## BaIrNiAs2 (I-4m2), neutral Ba vacancy, 25-atom cell, from the pure elements
HSE06 results
remark: doubtful: it includes the strain energy of another functional's geometry
ΔEf: 2.5 eV

## ordered AlP0.5As0.5, film, in (110) orientation,, approximately 8 Å thick
r²SCAN results
ionization energy: 5.8 eV

## NbWS4 (R3m, #160), neutral W antisite on the Nb site (site 2 of 2), 36-atom cell, μi = μi(pure element)
r2SCAN+D3(BJ) results
ΔEf: 0.7 eV

## Ge3Te4 (R-3m, #166)
rVV10 results
remark: doubtful
DOS within ~0.2 eV of EF: 0.662 states/eV per atom

## Au2Zn2In (P4/mbm, #127)
r²SCAN results
DOS within ~0.4 eV of EF: 0.290 states/eV per atom

## VAs4 (C2/c, #15)
PBEsol results
DOS within ~0.4 eV of EF: 0.473 states/eV per atom

## MgAg5Zn2 (I4/mcm, #140), neutral Ag antisite on the Mg site, calculated in a cell of 32 atoms
r²SCAN results
average outward relaxation of the first-neighbor shell around the defect: 0.007 Å
largest atomic shift in the host crystal: 0.011 Å

## Mg3Zr4 (P6_3/m, #176), Mg-site Al, 1 in every 12 substituted
r2SCAN+SOC results
DOS within ~0.4 eV of EF: 0.773 states/eV per atom

## La3Ag3Zn8 (C2/m, #12), neutral Zn antisite on the La site (site 1 of 2), 28-atom cell, μi = μi(pure element)
r²SCAN results
ΔEf: 2.2 eV

## Ba2As (Fm-3m, #225), neutral missing As atom, calculated in a cell of 24 atoms
r²SCAN results
average outward relaxation of the first-neighbor shell around the defect: 0.096 Å
largest atomic shift in the host crystal: 0.096 Å

## infinite-layer LaNiO2, La-site K, 1 in every 8 substituted
HSE06 results
net spin magnetic moment per cell: 5.929 Bohr magnetons
largest local magnetic moment (spin contribution): 0.829 Bohr magnetons

## TiTaB3 (Cmcm, #63), (001) surface, 7.7 Å thick layer
r²SCAN results
specific surface energy: 3.8 J m-2